PBE+D3(BJ) predicts that cubic RbGeBr3 [Pm-3m] has an enthalpy of formation of -1.31 eV/atom. GGA-PBE predicts that Sc4AlInN6 [C2/m] has an enthalpy of formation of -1.33 eV/atom. GGA-PBEsol gives La4FeCo3Si4 [I-42m] an enthalpy of formation of -0.70 eV/atom. MACE-MPA-0 (machine-learned potential) predicts that Mg2Sn3O8 [C2/m, no. 12] has an enthalpy of formation of -2.09 eV/atom. GGA-PBEsol gives Zr4Nb2C3N3 [P3m1, no. 156] an enthalpy of formation of -1.32 eV/atom. revPBE predicts that nickel monoaluminide (NiAl) [R-3m, no. 166] has an enthalpy of formation of -0.41 eV/atom. Experimentally, NiAl (β′, Pm-3m) has a formation enthalpy of -118 kJ/mol (298 K). rev-vdW-DF2 gives GePbC2 [P-6m2, no. 187] an enthalpy of formation of 1.64 eV/atom. GGA-PBEsol predicts that TlGa3AlAs5 [R3m, no. 160] has an enthalpy of formation of -0.21 eV/atom.